Simulation summary

Q: What does transition-state theory on optB88-vdW//r2SCAN+rVV10 give for bis(cyclopentadienyl)ruthenium adsorbed on a full inhibitor layer of 3-hexyne (bound by hexyne → C6H9* + ½ H2; 3.2 per nm²), less one molecule per cell, on clean Ru(0001) surface (1.57 nm² cell, gas at 10 Pa) (remark: not checked against measurements; with estimated vibrations)?
A: The log10 of the equilibrium site occupancy (fraction of sites) by the intact molecule at 250 °C, neglecting reactions is -6.9.

Q: What does r2SCAN give for S on the Ni site at the (011) twin boundary in MnP-type NiSi (1.51 solute atoms per nm²) (remark: not checked against measurements)?
A: The segregation energy from the same sort of site in bulk NiSi (negative if bound) at the most stable site is -0.33 eV.

Task: estimate the harmonic transition-state theory on rev-vdW-DF2 result for the surface reaction MoO(OH)_ads → MoO$_{2}$_ads + H_ads on single-crystal Mo(321) (remark: this method missed its lab check on barriers).
Answer: log10 k$_{f}$(200 °C) in s⁻¹ 10.2, log10 k$_{f}$(300 °C) in s⁻¹ 10.6, log10 k$_{f}$(400 °C) in s⁻¹ 11.0 and log10 of the reverse rate constant in s⁻¹ at 300 °C, per site at unit coverages -1.9

Q: What does transition-state theory on r2SCAN+rVV10 give for the reaction C6H9* + H* → BuCCH at a full inhibitor layer of 1-hexyne (bound by BuCCH + OH* → C6H9* + H2O; 5.0 per nm²) on amorphous HfO$_{2}$ surface with an OH density of 6.7 nm⁻² (1.19 nm² cell) (remark: this method missed its lab check on layers' densities and losses; one patch of a glass that a learned potential made; the reference surface relaxed to a lower form)?
A: The E$_{a}$(forward, 250 °C) in the Arrhenius rate law is 0.62 eV, the common logarithm of the preexponential factor (in s⁻¹) of the forward rate constant at 250 °C is 13.6, the log10 of the forward rate coefficient in s⁻¹ at 250 °C is 7.6 and the log10 of the back-reaction rate constant in s⁻¹ at 250 °C is 6.6.

Task: estimate the HSE06 ΔSCF on r2SCAN+rVV10 geometries result for a C atom (in C8H13HfO; bonded to 3 C and Hf) of the adsorbed product of the step O-H* + Hf(MeCp)2Me(OMe) → O-Hf(MeCp)Me(OMe)* + MeCpH on α-cristobalite SiO2(101) with 4.9 single silanols per nm² (coverage 0.61 per nm²) (remark: its lab check passed, but had no case like this; the product may have lower forms).
Answer: E$_{B}$(C 1s) (adsorbate-free surface E$_{vac}$ = 0, calibrated to one experimental line) 290.47 eV

Q: What does r2SCAN with semicore states give for an O atom (bonded to 3 Zn at 1.89 to 1.93 Å) in amorphous In-Zn oxide (In:Zn = 1:5) (defect-free, quenched sample 1) (remark: such values missed their lab check; a learned potential made the glass)?
A: The nuclear quadrupole coupling constant C_Q of ¹⁷O is 2.96 MHz.

Q: What does DD-PBE0 on r2SCAN+rVV10 geometries give for a periodic (001) heterostructure of alternating SrTiO$_{3}$ and BaZrO$_{3}$ perovskite layers (2 and 2 cation planes in turn, stress-free, space group Pc) (remark: not checked against measurements)?
A: The calculated band gap is 4.6 eV.

Task: estimate the optB88-vdW//rev-vdW-DF2 result for the reaction cyclo[CH2CH2CH2CH2CH2CH]* → cyclo[CH2CH2CH2CH2CHCH]* + H* on Al-terminated γ-TiAl(110) (remark: not checked against measurements).
Answer: reaction energy for separately adsorbed reactants and products -0.10 eV

Task: estimate the ωB97M-V/C-PCM//B3LYP-D4 result for the cleavage of the Si–Ge bond by HF in water for the Si(OH)$_{3}$-GeH$_{3}$ cluster model of SiGe (3 further explicit waters, etchant at 1 mol/L, associative path) (remark: this method missed its lab check; the change with temperature is unreliable; ωB97M-V's barriers for Ge and SiGe are far above those from measured etch rates).
Answer: decadic logarithm of the Eyring–Polanyi rate per bond in s⁻¹ at 80 °C with etchant at 1 mol dm⁻³ 1.9

Q: What does scalar-relativistic r2SCAN give for the isolated neutral Li–Tl diatomic system (lowest electronic state found, relative to the separate atoms) (remark: not checked against measurements; lacks spin-orbit coupling, which matters here)?
A: The two-body interaction energy at 0.7 Å separation is 150.4 eV, the two-body interaction energy at 0.8 Å separation is 95.67 eV, the two-body interaction energy at 0.9 Å separation is 61.67 eV, the two-body interaction energy at 1 Å separation is 40.32 eV, the two-body interaction energy at 1.1 Å separation is 26.81 eV and the two-body interaction energy at 1.2 Å separation is 18.10 eV.

Task: estimate the CCSD(T)//ωB97X-D3(BJ) result for the gas-phase ion-pair formation e⁻ + HBr → Br⁻ + H⁺ + e⁻ (remark: not checked against measurements).
Answer: 0 K thermochemical limit for the reaction 14.01 eV

Q: What does HSE06 on r2SCAN+rVV10 geometries give for tetragonal (P42/nmc) HfO$_{2}$:Er with Er at a cation-site fraction of 6.25% and compensating V_O at an O-site fraction of 1.56% (stress-free, one quasi-random Hf30Er2O63 cell) (remark: not checked against measurements; 4f levels left out)?
A: The calculated band gap (counting any defect levels) is 6.1 eV.